Calculated properties

LDA gives the (101) Zr$_5$In$_{12}$Sn$_3$ surface in I4/m a surface energy of 1.19 J/m^2.

r2SCAN predicts that the (100) Hf$_6$Pd$_{16}$Ga$_7$ surface in Fm$\bar{3}$m has a workfunction of 4.28 eV.

r2SCAN gives Ta5Ni35CuIn5Te4 in Amm2 a shear modulus μ of 72 GPa and a modulus of elasticity of 188 GPa.

r2SCAN predicts that Cd$_2$NbSbO$_7$ in Ima2 has a crystal density of 6.59 g/cc, an energy relative to the most stable decomposition products of 0 meV/atom and a cohesion energy of 4.75 eV per atom.